| crystal | case | functional | remark | result |
|---|---|---|---|---|
| adsorbed Mo(PF$_3$)$_3$ on β-phase Mo$_2$N(001) with a mixed Mo–N termination | - | RPBE//rev-vdW-DF2 | the same calculation in rev-vdW-DF2 missed its lab check | formation energy (against Mo(s), HF(g), PH3(g) and H2(g)) -4.31 eV |
| Ru(CH3NC(CH3)NCH2)(Me-amd)(CO)2 adsorbed on Ru(10-11) | Me-amd: N,N'-dimethylacetamidinate | rev-vdW-DF2 | this method missed its lab check | formation energy (against Ru(s), CH4(g), NH3(g), H2O(g) and H2(g)) 7.84 eV |
| W(CH$_3$C(CH$_2$)(CH$_3$)N) on the W(110) surface | - | r²SCAN+rVV10//rev-vdW-DF2 | the same calculation in rev-vdW-DF2 missed its lab check | formation energy (against W(s), CH4(g), NH3(g) and H2(g)) 2.83 eV |
| O_i in a-In-Ga-O (In:Ga = 2:1) | site relaxing to a peroxide at q = 0, first O: d(O–Ga) = 2.07 Å, d(O–In) = 2.31, 2.55 Å, second O: d(O–In) = 2.14, 2.19 Å, E$_F$ = E$_{CBM}$, μ_O = ½E(O$_2$) | HSE06 (relaxed in HSE06) | a learned potential made the glass; not checked against measurements, and a related check on crystals missed; one site in one model | formation energy (charge 0) 0.86 eV; formation energy (charge -1) 0.77 eV; formation energy (charge -2) -0.51 eV |
| N adatom on Si-terminated tetragonal WSi$_2$(112) | - | r²SCAN+rVV10//rev-vdW-DF2 | the same calculation in rev-vdW-DF2 missed its lab check | formation energy (against NH3(g) and H2(g)) -0.04 eV |
| SiH$_2$N(CH$_3$)$_2$* on Si-terminated HfSi(210) (cell axes b < c < a) | - | RPBE//rev-vdW-DF2 | the same calculation in rev-vdW-DF2 missed its lab check | formation energy (against CH4(g), NH3(g), SiH4(g) and H2(g)) 1.45 eV |
| SiH$_3$SiH$_2$SiH$_2$ on the Si-precovered (16.9 atoms nm⁻²), Si-terminated tetragonal MoSi$_2$(112) surface | cell cross-section 1.24 nm^2 | optB88-vdW//rev-vdW-DF2 | the same calculation in rev-vdW-DF2 missed its lab check on clean surfaces; the surface itself rearranges; the layer rearranges into a lower form than its reference; the layer has a lower arrangement that the search missed | formation energy (against SiH4(g) and H2(g)) -1.09 eV; change in adsorption energy from the clean surface (positive if weaker) -0.04 eV |
| substitutional fluorine impurity (F_O) in amorphous Ga$_2$O$_3$ | O site, d(Ga–O) = 1.90, 1.90, 1.98 Å in the defect-free cell, E$_F$ = E$_{CBM}$, chemical potentials from ½F$_2$ and ½O$_2$ | hybrid DFT (HSE06) | a learned potential made the glass; not checked against measurements; one site in one model | formation energy (charge +1) 0.33 eV; formation energy (charge -1) 0.26 eV |
| oxygen interstitial (O_i) in a-In-Ga-Zn-O with In:Ga:Zn = 4:1:1 | site relaxing to a peroxide at q = 0, first O: d(O–Zn) = 2.01 Å, d(O–In) = 2.21, 2.65 Å, second O: d(O–In) = 2.20, 2.26 Å, E$_F$ = E$_{CBM}$, μ_O = ½E(O$_2$) | hybrid DFT (HSE06) | a learned potential made the glass; not checked against measurements, and a related check on crystals missed; one site in one model | formation energy (charge -2) -0.36 eV |
| CH$_3$CH$_2$CHC adsorbed on CoSi$_2$(110) exposing both Co and Si atoms | - | r²SCAN+rVV10//rev-vdW-DF2 | the same calculation in rev-vdW-DF2 missed its lab check | formation energy (against CH4(g) and H2(g)) 3.85 eV |
| SiHN(CH$_3$)$_2$ surface species on ScSi(010) with Sc and Si in the topmost layer (axis lengths c < a < b) | - | optB88-vdW//rev-vdW-DF2 | the same calculation in rev-vdW-DF2 missed its lab check; the program warned about an electronic state | formation energy (against CH4(g), NH3(g), SiH4(g) and H2(g)) 0.25 eV |
| N-doped amorphous Ga-Zn-O (one N_O, Ga:Zn = 1:5) | O site whose first shell was Zn at 1.89, 1.94, 1.96 and 2.19 Å, electron chemical potential at the CBM, atomic chemical potentials set by ½N$_2$ and ½O$_2$ | HISS | a learned potential made the glass; not checked against measurements, and a related check on crystals missed; one site in one model | formation energy (charge +1) 5.91 eV; formation energy (charge -1) 3.31 eV |